## Ag (silver) (Fm-3m), (110) face, 4.4 Å film
SCC-DFTB (tight binding) results
density of states within about 0.2 eV of the Fermi level: 0.423 states/eV per atom

## ZrTi2N3 (Immm)
DFT (PBEsol) results
density of states within about 0.2 eV of the Fermi level: 0.413 states/eV per atom

## TiRe (Cmmm), (010) face, 18.2 Å film
DFT (PBEsol) results
density of states within about 0.2 eV of the Fermi level: 1.148 states/eV per atom

## LaIn3, (111)-oriented slab, about 8 Å thick
DFT (PBEsol) results
density of states within about 0.2 eV of the Fermi level: 0.884 states/eV per atom